Computed values

PBE0-D3(BJ)/SMD//B3LYP-D4 predicts that the splitting of the Si–N linkage of Si(NHSiH3)(OSiH3)(OH)-NHSiH3 (a molecular model of silicon oxynitride) by the OH⁻ anion in aqueous media (associative attack at 1 molar etchant, with 3 more water molecules included explicitly) (remark: this method missed its lab check) has a G(reactant complex) − G(separated reactants) at 25 °C of -1.2 kJ mol⁻¹, a G_rel of the 1st TS (forming Si–O bond, 25 °C, zero at separated reactants) of 44.5 kJ mol⁻¹, a Gibbs free energy at 25 °C of adduct intermediate Int1 referenced to the infinitely separated reactants of 9.7 kJ mol⁻¹, a Gibbs free energy change from the isolated reactants to the second transition state (hydrogen transfer) at 25 °C of 40.4 kJ mol⁻¹, a Gibbs free energy of the second intermediate (adduct) relative to the separated reactants at 25 °C of 36.2 kJ mol⁻¹ and a Gibbs free energy of the product complex relative to the separated reactants at 25 °C of -39.1 kJ mol⁻¹. DLPNO-CCSD(T)/CBS//B3LYP-D4 plus ωB97M-V/SMD solvation predicts that the aqueous cleavage of the P-O bond of [PH(O)2-OPH(O)2]²⁻ by water (associative reaction in pure water with 3 more waters included explicitly) (remark: this method missed its lab check; continuum solvation is poor at so high a charge) has a G(reactant complex) − G(separated reactants) at 25 °C of -2.0 kJ mol⁻¹, a first transition-state Gibbs energy referenced to infinitely separated reactants (phosphorus–oxygen bond formation and 2 hydrogen transfers, 25 °C) of 132.3 kJ mol⁻¹, a ΔG(separated reactants → intermediate adduct) at 25 °C of 102.5 kJ mol⁻¹ and a Gibbs free energy of the product complex relative to the separated reactants at 25 °C of -18.3 kJ mol⁻¹. ωB97M-V/SMD//B3LYP-D4 predicts that the aqueous cleavage of the Si-H bond of Si(GeH3)2(SiH3)-H (a cluster model of SiGe) by OH⁻ (3 further explicit waters, etchant at 1 mol/L, associative path) (remark: this method missed its lab check) has a G(reactant complex) − G(separated reactants) at 25 °C of 33.1 kJ mol⁻¹, a G_rel of the 1st TS (forming Si–O bond, 25 °C, zero at separated reactants) of 52.2 kJ mol⁻¹, a Gibbs free energy at 25 °C of adduct intermediate Int1 referenced to the infinitely separated reactants of 25.0 kJ mol⁻¹, a Gibbs energy of the Si–H cleavage transition state (TS2) at 25 °C measured from the reactants at infinite separation of 79.0 kJ mol⁻¹, a Gibbs free energy of the second intermediate (bond cleaved, new group on the central atom) relative to the separated reactants at 25 °C of 59.0 kJ mol⁻¹ and a Gibbs free energy of the product complex relative to the separated reactants at 25 °C of -56.0 kJ mol⁻¹. r2SCAN-D4/SMD//B3LYP-D4 predicts that the cleavage of the Si–N bond of the silicon nitride cluster model Si(OH)3-NH2 by HCl in aqueous solution (associative mechanism, 3 additional explicit waters, preformed etchant complex at 1 mol/L) (remark: this method missed its lab check) has a G(reactant complex) − G(separated reactants) at 25 °C of -29.9 kJ mol⁻¹, a G_rel of the 1st TS (forming Si–Cl bond, 25 °C, zero at separated reactants) of 0.9 kJ mol⁻¹, a ΔG(separated reactants → intermediate adduct) at 25 °C of -7.8 kJ mol⁻¹, a Gibbs energy of the Si–N cleavage transition state (TS2) at 25 °C measured from the reactants at infinite separation of 23.2 kJ mol⁻¹ and a Gibbs free energy of the product complex relative to the separated reactants at 25 °C of -13.2 kJ mol⁻¹. PBE0-D3(BJ)/SMD//B3LYP-D4 predicts that Si–N bond cleavage by aqueous H2PO4⁻ in the silicon nitride cluster model Si(NH2)2(OH)-NHSiH3 (associative attack at 1 molar etchant, with 3 more water molecules included explicitly) (remark: this method missed its lab check) has a G(reactant complex) − G(separated reactants) at 25 °C of -1.7 kJ mol⁻¹, a free energy of TS1 (Si–O formation with H transfer) relative to the isolated reactants at 25 °C of 34.1 kJ mol⁻¹, a Gibbs free energy at 25 °C of adduct intermediate Int1 referenced to the infinitely separated reactants of -30.7 kJ mol⁻¹, a Gibbs free energy change from the isolated reactants to the second transition state (hydrogen transfer) at 25 °C of -11.1 kJ mol⁻¹, a Gibbs free energy of the second intermediate (adduct) relative to the separated reactants at 25 °C of -18.3 kJ mol⁻¹ and a Gibbs free energy of the product complex relative to the separated reactants at 25 °C of -30.3 kJ mol⁻¹. r2SCAN-D4/SMD//B3LYP-D4 predicts that silicon–chlorine bond cleavage by NH3 in aqueous media on a halogen-etched silicon surface modeled as a Si(SiH3)3–Cl cluster (associative attack at 1 molar etchant, with 3 more water molecules included explicitly) (remark: this method missed its lab check) has a G(reactant complex) − G(separated reactants) at 25 °C of 27.0 kJ mol⁻¹, a G_rel of the 1st TS (forming Si–N bond, 25 °C, zero at separated reactants) of 45.1 kJ mol⁻¹ and a ΔG(separated reactants → intermediate adduct) at 25 °C of 10.1 kJ mol⁻¹. ωB97M-V/SMD//B3LYP-D4 predicts that the wet-etch step in which HF in water breaks the Si-Ge bond of the SiGe cluster model SiH(GeH3)2-GeH3 (associative attack at 1 molar etchant, with 3 more water molecules included explicitly) (remark: this method missed its lab check) has a G(reactant complex) − G(separated reactants) at 25 °C of 28.8 kJ mol⁻¹, a Gibbs free energy at 25 °C of adduct intermediate Int1 referenced to the infinitely separated reactants of 82.8 kJ mol⁻¹, a G_rel of transition state 2 (H transfer and Si–Ge bond rupture, 25 °C, zero at the isolated reactants) of 105.8 kJ mol⁻¹, a Gibbs free energy of the second intermediate (bond cleaved, new group on the central atom) relative to the separated reactants at 25 °C of 97.0 kJ mol⁻¹ and a Gibbs free energy of the product complex relative to the separated reactants at 25 °C of -32.8 kJ mol⁻¹. ωB97M-V/C-PCM//B3LYP-D4 gives Ge–H bond cleavage in GeH3-H by OH⁻ in aqueous solution (associative attack at 1 molar etchant, with 3 more water molecules included explicitly) (remark: this method missed its lab check) a G(reactant complex) − G(separated reactants) at 25 °C of 38.6 kJ mol⁻¹, a Gibbs free energy at 25 °C of adduct intermediate Int1 referenced to the infinitely separated reactants of 113.3 kJ mol⁻¹, a Gibbs free energy of the second intermediate (bond cleaved, new group on the central atom) relative to the separated reactants at 25 °C of 110.5 kJ mol⁻¹, a free energy of the third activated complex (H transfer) relative to the sum of the individual reactant free energies at 25 °C of 104.9 kJ mol⁻¹ and a Gibbs free energy of the product complex relative to the separated reactants at 25 °C of 13.6 kJ mol⁻¹. r2SCAN-D4/SMD//B3LYP-D4 gives the aqueous cleavage of the Hf-N bond of Hf(OH)3-NH2 (a cluster model of the oxidised surface of a nitride of Hf) by OH⁻ (3 further explicit waters, etchant at 1 mol/L, hydrolysis) (remark: this method missed its lab check; includes the metal's uptake of water; the metal may hold too few waters) a G(reactant complex) − G(separated reactants) at 25 °C of -146.0 kJ mol⁻¹, an activation free energy ΔG‡ for breaking the Hf-N bond at 25 °C (referenced to infinitely separated reactants) of -102.9 kJ mol⁻¹ and a Gibbs free energy of the product complex relative to the separated reactants at 25 °C of -134.5 kJ mol⁻¹. LC-ωPBE-D3(BJ)/SMD//B3LYP-D4 gives the aqueous cleavage of the Ge-O bond of Ge(OH)3-OH by H2O2 (keeping its O-O bond) (3 further explicit waters, etchant at 1 mol/L, associative path) (remark: this method missed its lab check) a G(reactant complex) − G(separated reactants) at 25 °C of 21.4 kJ mol⁻¹, a first transition-state Gibbs energy referenced to infinitely separated reactants (germanium–oxygen bond formation and 2 hydrogen transfers, 25 °C) of 69.0 kJ mol⁻¹, a Gibbs free energy at 25 °C of adduct intermediate Int1 referenced to the infinitely separated reactants of 58.9 kJ mol⁻¹, a Gibbs free energy of the second intermediate (adduct) relative to the separated reactants at 25 °C of 44.5 kJ mol⁻¹, a free energy of the third transition state (Ge-O bond breaking) with respect to the isolated reactants at 25 °C of 53.4 kJ mol⁻¹ and a Gibbs free energy of the product complex relative to the separated reactants at 25 °C of 39.0 kJ mol⁻¹. ωB97M-V/C-PCM//B3LYP-D4 gives Si–N bond cleavage by aqueous H2F3⁻ in the silicon nitride cluster model Si(NH2)3-NHSiH3 (associative attack at 1 molar etchant, with 3 more water molecules included explicitly) (remark: this method missed its lab check) a G(reactant complex) − G(separated reactants) at 25 °C of 12.2 kJ mol⁻¹, a G_rel of the 1st TS (forming Si–F bond, 25 °C, zero at separated reactants) of 33.7 kJ mol⁻¹, a Gibbs free energy at 25 °C of adduct intermediate Int1 referenced to the infinitely separated reactants of -29.5 kJ mol⁻¹, a free energy of the second transition state (2 hydrogen transfers) with respect to the isolated reactants at 25 °C of 11.9 kJ mol⁻¹, a Gibbs free energy of the second intermediate (adduct) relative to the separated reactants at 25 °C of -11.1 kJ mol⁻¹ and a free energy of the third transition state (Si-N bond breaking) with respect to the isolated reactants at 25 °C of 14.7 kJ mol⁻¹. ωB97M-V/C-PCM//B3LYP-D4 gives the aqueous oxidation of the Ge-Si bond of GeH2(SiH3)-SiH3 (a cluster model of SiGe) by HOCl (3 further explicit waters, etchant at 1 mol/L, one-step oxidation) (remark: this method missed its lab check) a G(reactant complex) − G(separated reactants) at 25 °C of 36.2 kJ mol⁻¹, a Gibbs energy of the transition state relative to the separated reactants (Ge-O forms, Si-O forms, Ge-Si breaks, O-Cl breaks and H transfer, 25 °C) of 118.7 kJ/mol and a Gibbs free energy of the product complex relative to the separated reactants at 25 °C of -324.8 kJ mol⁻¹. ωB97M-V/SMD//B3LYP-D4 predicts that the aqueous-phase oxidation of Ge(SiH3)(OH)2-SiH3 (a cluster representing SiGe) at the Ge-Si bond by the HO2⁻ ion (oxidation via a stepwise pathway, no additional explicit solvent water, etchant at 1 M) (remark: this method missed its lab check; with so few waters the separated reactants lie too high, so the etchant seems too reactive) has a G(reactant complex) − G(separated reactants) at 25 °C of -0.6 kJ mol⁻¹, a G_rel of the 1st TS (forming Si–O bond, 25 °C, zero at separated reactants) of 3.0 kJ mol⁻¹, a Gibbs free energy of the first intermediate (bond intact) relative to the separated reactants at 25 °C of -40.0 kJ mol⁻¹, a free-energy change at 25 °C from the separated reactants to the second intermediate (in which the bond is broken and the site left vacant) of -47.4 kJ mol⁻¹, a Gibbs energy of the third transition state relative to the separated reactants (Ge-O forms and O-O breaks, 25 °C) of -10.5 kJ/mol and a Gibbs free energy of the product complex relative to the separated reactants at 25 °C of -484.3 kJ mol⁻¹. r2SCAN-D4/SMD//B3LYP-D4 gives the reaction in which OH⁻ cleaves the P–F bond of [PH(O)2-F]⁻ dissolved in water (direct mechanism with no adduct intermediate, 3 additional explicit waters, etchant concentration 1 mol/L) (remark: this method missed its lab check; continuum solvation is poor at so high a charge) a G(reactant complex) − G(separated reactants) at 25 °C of 25.4 kJ mol⁻¹, a transition-state free energy relative to infinitely separated reactants at 25 °C (P–O bond forms as P–F bond breaks) of 79.4 kJ mol⁻¹ and a Gibbs free energy of the product complex relative to the separated reactants at 25 °C of -43.1 kJ mol⁻¹. LC-ωPBE-D3(BJ)/SMD//B3LYP-D4 gives the wet-etch step in which HF in water breaks the Si-Ge bond of the SiGe cluster model Si(GeH3)(OH)2-GeH3 (associative attack at 1 molar etchant, with 3 more water molecules included explicitly) (remark: this method missed its lab check) a G(reactant complex) − G(separated reactants) at 25 °C of 22.7 kJ mol⁻¹, a first transition-state Gibbs energy referenced to infinitely separated reactants (silicon–fluorine bond formation and 2 hydrogen transfers, 25 °C) of 55.5 kJ mol⁻¹, a Gibbs free energy at 25 °C of adduct intermediate Int1 referenced to the infinitely separated reactants of 49.7 kJ mol⁻¹, a Gibbs free energy of the second intermediate (bond cleaved, new group on the central atom) relative to the separated reactants at 25 °C of 56.9 kJ mol⁻¹ and a Gibbs free energy of the product complex relative to the separated reactants at 25 °C of -90.2 kJ mol⁻¹. PBE0-D3(BJ)/SMD//B3LYP-D4 gives the aqueous cleavage of the Ti-N bond of Ti(NH2)3-NHTi(NH2)3 (a cluster model of a nitrogen-rich nitride of Ti) by acid hydrolysis with H3O⁺ (3 further explicit waters, etchant at 1 mol/L, hydrolysis) (remark: this method missed its lab check; includes the metal's uptake of water; the metal may hold too few waters; forms with a further bridge, which can be much lower, were left out) a G(reactant complex) − G(separated reactants) at 25 °C of -421.4 kJ mol⁻¹, an activation free energy ΔG‡ for breaking the Ti-N bond at 25 °C (referenced to infinitely separated reactants) of -377.8 kJ mol⁻¹ and a Gibbs free energy of the product complex relative to the separated reactants at 25 °C of -418.4 kJ mol⁻¹. ωB97M-V/SMD//B3LYP-D4 predicts that Si-Si bond oxidation by H2O2 in water (silicon cluster model SiH2(OH)-SiH(SiH3)2) (stepwise oxidation mechanism, 3 additional explicit waters, etchant concentration 1 mol/L) (remark: this method missed its lab check) has a G(reactant complex) − G(separated reactants) at 25 °C of 25.9 kJ mol⁻¹, a Gibbs free energy at 25 °C of adduct intermediate Int1 referenced to the infinitely separated reactants of 70.7 kJ mol⁻¹, a free energy of the second transition state (2 hydrogen transfers) with respect to the isolated reactants at 25 °C of 73.8 kJ mol⁻¹, a Gibbs free energy of the second intermediate (adduct) relative to the separated reactants at 25 °C of 38.0 kJ mol⁻¹, a Gibbs energy of the third transition state relative to the separated reactants (Si-O forms, Si-Si breaks, O-O breaks and H transfer, 25 °C) of 90.9 kJ/mol and a Gibbs free energy of the product complex relative to the separated reactants at 25 °C of -494.7 kJ mol⁻¹. PBE0-D3(BJ)/SMD//B3LYP-D4 predicts that the wet-etch step in which H2SO4 in water breaks the Si-O bond of the SiO2 cluster model SiF3-OSi(OH)3 (associative mechanism, 3 additional explicit waters, preformed etchant complex at 1 mol/L) (remark: this method missed its lab check) has a G(reactant complex) − G(separated reactants) at 25 °C of 9.1 kJ mol⁻¹, a Gibbs free energy at 25 °C of adduct intermediate Int1 referenced to the infinitely separated reactants of 20.9 kJ mol⁻¹, a Gibbs free energy of TS2 (Si–O bond formation) relative to the separated reactants at 25 °C of 59.7 kJ mol⁻¹, a Gibbs free energy of the second intermediate (adduct) relative to the separated reactants at 25 °C of 50.5 kJ mol⁻¹, a Gibbs free energy change for forming the third intermediate (adduct) from the isolated reactants at 25 °C of 57.5 kJ mol⁻¹ and a ΔG‡ of TS4 (Si–O bond scission) measured from the separated reactants at 25 °C of 64.1 kJ mol⁻¹. ωB97M-V/SMD//B3LYP-D4 gives HF-induced splitting of Si(NH2)3-N(CH3)SiH3 (SiCN model cluster) at its Si–N bond with H3O⁺ as co-reactant under aqueous conditions (associative mechanism, 3 additional explicit waters, preformed etchant complex at 1 mol/L) (remark: this method missed its lab check) a G(reactant complex) − G(separated reactants) at 25 °C of -43.1 kJ mol⁻¹, a G_rel of the 1st TS (forming Si–F bond, 25 °C, zero at separated reactants) of -28.3 kJ mol⁻¹, a Gibbs free energy at 25 °C of adduct intermediate Int1 referenced to the infinitely separated reactants of -107.6 kJ mol⁻¹, a Gibbs free energy of TS2 (Si–O bond formation) relative to the separated reactants at 25 °C of -78.0 kJ mol⁻¹, a Gibbs free energy of the second intermediate (adduct) relative to the separated reactants at 25 °C of -87.8 kJ mol⁻¹ and a G(TS3, 2 H transfers) − ΣG(isolated reactants) at 25 °C of -75.3 kJ mol⁻¹. ωB97M-V/C-PCM//B3LYP-D4 gives the aqueous oxidation of the Ge-H bond of GeH(GeH3)2-H (a cluster model of germanium) by H2O2 with F⁻ (one-step oxidation mechanism, with 3 additional explicit waters, etchant as a preformed complex at 1 M) (remark: this method missed its lab check) a G(reactant complex) − G(separated reactants) at 25 °C of 34.2 kJ mol⁻¹ and a Gibbs free energy of the product complex relative to the separated reactants at 25 °C of -320.0 kJ mol⁻¹. LC-ωPBE-D3(BJ)/SMD//B3LYP-D4 gives F⁻-mediated splitting of Ge(OH)2F-SiH3 (SiGe model cluster) at its Ge–Si bond under aqueous conditions (associative attack at 1 molar etchant, with 3 more water molecules included explicitly) (remark: this method missed its lab check) a G(reactant complex) − G(separated reactants) at 25 °C of 27.6 kJ mol⁻¹, a Gibbs free energy at 25 °C of adduct intermediate Int1 referenced to the infinitely separated reactants of 13.4 kJ mol⁻¹, a Gibbs energy of the Ge–Si cleavage transition state (TS2) at 25 °C measured from the reactants at infinite separation of 173.5 kJ mol⁻¹, a Gibbs free energy of the second intermediate (bond cleaved, new group on the central atom) relative to the separated reactants at 25 °C of 166.3 kJ mol⁻¹ and a Gibbs free energy of the product complex relative to the separated reactants at 25 °C of -15.3 kJ mol⁻¹. LC-ωPBE-D3(BJ)/SMD//B3LYP-D4 gives SiF3-H oxidation at the Si-H bond (oxidant: H2O2, solvent: water) (stepwise oxidation mechanism, 3 additional explicit waters, etchant concentration 1 mol/L) (remark: this method missed its lab check) a G(reactant complex) − G(separated reactants) at 25 °C of 36.1 kJ mol⁻¹, a ΔG(separated reactants → intermediate adduct) at 25 °C of 27.5 kJ mol⁻¹, a ΔG(TS2) vs. separated reactants (O–H formation, Si–H and O–O scission, H transfer, 25 °C) of 93.4 kJ mol⁻¹ and a Gibbs free energy of the product complex relative to the separated reactants at 25 °C of -434.1 kJ mol⁻¹. r2SCAN-D4/SMD//B3LYP-D4 gives aqueous silicon–hydrogen bond oxidation in the SiH2(GeH3)–H cluster model of SiGe with H2O2 as the oxidant (stepwise oxidation mechanism, 3 additional explicit waters, etchant concentration 1 mol/L) (remark: this method missed its lab check) a G(reactant complex) − G(separated reactants) at 25 °C of 28.6 kJ mol⁻¹, a ΔG(separated reactants → intermediate adduct) at 25 °C of 85.0 kJ mol⁻¹, a relative Gibbs energy of TS2 at 25 °C (forming H–O, breaking Si–H and O–O, separated reactants = 0) of 94.3 kJ mol⁻¹ and a Gibbs free energy of the product complex relative to the separated reactants at 25 °C of -392.8 kJ mol⁻¹. ωB97M-V/SMD//B3LYP-D4 predicts that the aqueous cleavage of the Si-Si bond of SiH2(OH)-SiH2PH2 (a cluster model of phosphorus-doped silicon) by HF (associative attack at 1 molar etchant, with 3 more water molecules included explicitly) (remark: this method missed its lab check) has a G(reactant complex) − G(separated reactants) at 25 °C of 26.1 kJ mol⁻¹, a free energy of TS1 (Si–F formation with H transfer) relative to the isolated reactants at 25 °C of 62.5 kJ mol⁻¹, a ΔG(separated reactants → intermediate adduct) at 25 °C of 54.5 kJ mol⁻¹, a Gibbs free energy change from the separate reactants to transition state 2 (Si–Si bond rupture with 2 H transfers) at 25 °C of 83.1 kJ mol⁻¹ and a Gibbs free energy of the product complex relative to the separated reactants at 25 °C of -96.2 kJ mol⁻¹.